[DFT-PBEsol] NiAgCu2In2 in P3m1: DOS within ~0.2 eV of E_F = 0.301 states/eV per atom, G_VRH = 39.48 GPa, E_Hill = 107.0 GPa, elastic stiffness constant C11 = 201.8 GPa, elastic stiffness constant C12 = 109.2 GPa, elastic stiffness constant C13 = 66.32 GPa
[PBEsol+SOC] tetragonal BaLaMn2S5 in P4/mmm, P = 8 GPa: DOS within ~0.2 eV of E_F = 0.363 states/eV per atom, highest spin magnetic moment among all atomic sites = 2.872 Bohr magnetons, maximum magnitude of the site-projected orbital moment = 0.011 Bohr magnetons